First-principles data

At the r²SCAN on r²SCAN+rVV10 geometries level, one CO2 molecule in organosilicate glass (SiCOH) with one methyl group to each Si (modelled as Si22C22O33H66) (at one cell's lowest site, centred 1.25 Å from the nearest atom of the undisturbed glass, closest contact O to H 2.53 Å) (remark: not checked against measurements; the glass is a bond-switching model) shows a solution energy (relative to the free gas, negative if bound) of -0.12 eV. According to rev-vdW-DF2 on r²SCAN+rVV10 geometries, one Kr atom in HfO₂ with an amorphous structure (min.-energy site, 1 cell, d(center–nearest atom) = 1.94 Å in pristine glass, min. contact d(Kr···O) = 2.70 Å) (remark: not checked against measurements; a learned potential made the glass; bonds of the glass change) has a solution energy (relative to the free gas, negative if bound) of 2.28 eV. According to r²SCAN on r²SCAN+rVV10 geometries, one Ne atom in porous organosilicate glass (SiCOH) with a CH3:Si ratio of 2:3 (Si₂₇C₁₈O₄₅H₅₄ model) (min.-energy site, 1 cell, d(center–nearest atom) = 3 Å in pristine glass, min. contact d(Ne···H) = 2.99 Å) (remark: not checked against measurements; the glass is a bond-switching model) has a solution energy (relative to the free gas, negative if bound) of -0.05 eV. At the r²SCAN on r²SCAN+rVV10 geometries level, one Kr atom in amorphous SiBCN (hydrogen content 8 at.%, cell composition Si₂₈B₂₄N₅₄C₈H₁₀) (min.-energy site, 1 cell, d(center–nearest atom) = 3.08 Å in pristine glass, min. contact d(Kr···H) = 3.08 Å) (remark: not checked against measurements; the glass is a bond-switching model) shows a solution energy (relative to the free gas, negative if bound) of -0.13 eV.